* Mn4TaTi3 [Fmmm]: DFT-PBEsol average DOS within approximately ±0.4 eV of the Fermi level 1.044 states/eV per atom
* FeIn5 [I4/mcm]: DFT-r2SCAN average DOS within approximately ±0.4 eV of the Fermi level 0.494 states/eV per atom, electron spin polarization in an energy window around EF -37.88 %, Voigt–Reuss–Hill shear modulus 22.04 GPa, VRH-averaged elastic modulus E 57.58 GPa, stiffness matrix element C11 75.16 GPa, stiffness matrix element C12 32.70 GPa
* Au3Co2Cu5Fe2 [Cm]: DFT-r2SCAN average DOS within approximately ±0.4 eV of the Fermi level 0.524 states/eV per atom, electron spin polarization in an energy window around EF -49.10 %, maximum spin magnetic moment on a single atom 3.154 μB
* Co6PtGe4 [P3m1]: HSE12 average DOS within approximately ±0.4 eV of the Fermi level 0.272 states/eV per atom, electron spin polarization in an energy window around EF -12.59 %, maximum spin magnetic moment on a single atom 2.128 μB
* Na6CrS4 [P63mc]: DFT-PBEsol average DOS within approximately ±0.4 eV of the Fermi level 0.348 states/eV per atom, electron spin polarization in an energy window around EF 99.95 %, maximum spin magnetic moment on a single atom 3.304 μB
* GeHfRu [Pnma]: DFT-PBEsol average DOS within approximately ±0.4 eV of the Fermi level 0.459 states/eV per atom
* BiPPd12Y2 [I4/mmm]: DFT-r2SCAN average DOS within approximately ±0.4 eV of the Fermi level 0.452 states/eV per atom
* USbBi [P4/nmm]: HISS average DOS within approximately ±0.4 eV of the Fermi level 0.285 states/eV per atom, maximum spin magnetic moment on a single atom 2.050 μB
* Fe3MnNi7Pt [Pmmm]: DFT-PBEsol average DOS within approximately ±0.4 eV of the Fermi level 0.925 states/eV per atom, electron spin polarization in an energy window around EF -45.82 %, Voigt–Reuss–Hill shear modulus 101.7 GPa, VRH-averaged elastic modulus E 262.9 GPa, maximum spin magnetic moment on a single atom 3.058 μB, Poisson's ratio νH in the Hill approximation 0.293
* PdGa5 [I4/mcm], +2.25% shear strain between [110] and [001]: MVS average DOS within approximately ±0.4 eV of the Fermi level 0.233 states/eV per atom
* Pt5Se6Te4 [P-3m1], -0.75% uniaxial strain along [1-100]: HSE06+D3(BJ) average DOS within approximately ±0.4 eV of the Fermi level 0.269 states/eV per atom
* Ti2Co [Fd-3m]: DFT (LDA) average DOS within approximately ±0.4 eV of the Fermi level 1.308 states/eV per atom
* Al4CdIr4Rh4Zn3 [P-43m], lattice fixed to that of Mg3CdIr4Rh4Al4: DFT-r2SCAN (remark: doubtful) average DOS within approximately ±0.4 eV of the Fermi level 0.306 states/eV per atom
* TiCr2NbO8 [C222], at 6 GPa: r2SCAN+SOC average DOS within approximately ±0.4 eV of the Fermi level 0.178 states/eV per atom, maximum spin magnetic moment on a single atom 2.456 μB, largest orbital moment magnitude on any atom 0.032 μB
* CaCoNiSi2 [I-4m2]: PBEsol+SOC average DOS within approximately ±0.4 eV of the Fermi level 0.660 states/eV per atom
* HfIr8Mg3 [P3m1], lattice fixed to that of Mg3HfCo8: vdW-DF average DOS within approximately ±0.4 eV of the Fermi level 0.433 states/eV per atom